Computed values

Ge2Se3 in P-31m by the study of doping limits (r2SCAN+rVV10, against HSE06's band edges) -> p-type doping limit above the VBM 0.22 eV
BPS3 in R-3 by the study of doping limits (r2SCAN+rVV10, against HSE06's band edges) -> p-type doping limit above the VBM -0.44 eV, upper limit of the Fermi level under n-type doping, measured down from the CBM 0.79 eV
K2PdP2 in Cmcm by the study of doping limits (r2SCAN+rVV10, against HSE06's band edges) -> p-type doping limit above the VBM -0.68 eV, upper limit of the Fermi level under n-type doping, measured down from the CBM -0.31 eV
SbSiTe3 in R-3 by the study of doping limits (r2SCAN+rVV10, against HSE06's band edges) -> p-type doping limit above the VBM -0.54 eV
AgInSi2O6 in C2/c by the study of doping limits (r2SCAN, against HSE06's band edges) -> p-type doping limit above the VBM 0.22 eV, upper limit of the Fermi level under n-type doping, measured down from the CBM 1.88 eV
AgZn2ScO4 in P-3m1 by the study of doping limits (r2SCAN, against HSE06's band edges) -> p-type doping limit above the VBM 0.33 eV, upper limit of the Fermi level under n-type doping, measured down from the CBM 0.93 eV
MgBe4Se5 in I-4 by the study of doping limits (r2SCAN+rVV10, against HSE06's band edges) -> p-type doping limit above the VBM -0.34 eV, upper limit of the Fermi level under n-type doping, measured down from the CBM 0.59 eV
Sr6Ca3Sn7Se16 in Pm-3n by the study of doping limits (r2SCAN+rVV10, against HSE06's band edges) -> p-type doping limit above the VBM -0.81 eV, upper limit of the Fermi level under n-type doping, measured down from the CBM 0.40 eV
TiGeTe4 in Cmc2_1 by the study of doping limits (r2SCAN+rVV10, against HSE06's band edges) -> p-type doping limit above the VBM -0.50 eV, upper limit of the Fermi level under n-type doping, measured down from the CBM 0.07 eV
cassiterite (tin dioxide) by the study of doping limits (r2SCAN, against HSE06's band edges) -> p-type doping limit above the VBM 0.58 eV, upper limit of the Fermi level under n-type doping, measured down from the CBM -2.52 eV
LuNb11O29 in P1 by the study of doping limits (r2SCAN, against HSE06's band edges) -> p-type doping limit above the VBM 2.68 eV
Be4Se3S in I-42m by the study of doping limits (r2SCAN, against HSE06's band edges) -> p-type doping limit above the VBM -0.56 eV, upper limit of the Fermi level under n-type doping, measured down from the CBM 0.20 eV
Sb3TeBr7 in P3m1 by the study of doping limits (r2SCAN+rVV10, against HSE06's band edges) -> p-type doping limit above the VBM 0.82 eV
phosphorus trioxide in P2_1 by the study of doping limits (r2SCAN+rVV10, against HSE06's band edges) -> p-type doping limit above the VBM -1.07 eV
famatinite Ga3AlAs4 by the study of doping limits (r2SCAN, against HSE06's band edges) -> p-type doping limit above the VBM -0.60 eV, upper limit of the Fermi level under n-type doping, measured down from the CBM -0.20 eV
Li4ZnGe2Te3S4 in C2 by the study of doping limits (r2SCAN+rVV10, against HSE06's band edges) -> p-type doping limit above the VBM 0.95 eV, upper limit of the Fermi level under n-type doping, measured down from the CBM 1.09 eV, doping limit (lesser of n-type and p-type) 0.95 eV